First-principles data

Q: What does r2SCAN+rVV10 give for an unsupported 4-cation-layer HfO2 (001) slab cleaved from the monoclinic P21/c phase (surface oxygen replaced by fluorine (2 F per O), 2 O exchanged per side per 26 Å²) (remark: not checked against measurements; the k-mesh can miss a band edge)?
A: The ionisation energy (mean of both faces) is 9.69 eV, the electron affinity (mean of both faces) is 4.85 eV and the calculated band gap (counting any surface states) is 4.8 eV.

Q: What does HSE06 on r2SCAN+rVV10 geometries give for an unsupported 6-cation-layer Hf0.5Zr0.5O2 (100) slab cleaved from the monoclinic P21/c phase (hafnium planes alternating with zirconium planes, each surface having 2 oxygen atom(s) per 27 Å² cell replaced with 2 fluorine atoms apiece) (remark: not checked against measurements; the k-mesh can miss a band edge)?
A: The ionisation energy (mean of both faces) is 8.07 eV, the electron affinity (mean of both faces) is 2.81 eV and the calculated band gap (counting any surface states) is 5.3 eV.